{"formula": "cubic PbHfO3", "sg": "Pm-3m", "xc": "PBE", "remark": "doubtful", "reciprocal of the direction-averaged inverse hole effective mass [mₑ]": 1.635}